| compound | system | functional | remark | d(Si–H) [Å] | Si-Si bond distance [Å] | bond length from surface Si to adsorbate Si [Å] |
|---|---|---|---|---|---|---|
| dimerized Si(100) (2×1) with a monolayer of H, one on each dimer atom | surface Si atom (bonded to H and 2 Si, and to Si of the adsorbate; 0.1 Å above the adsorbate-free surface's top heavy atom; one of 2 alike) beside reacted SiH2 (inserted into a surface Si-Si bond), θ = 0.85 nm⁻² | r2SCAN+rVV10 | other products may be lower | 1.50 | 2.35 | 2.34 |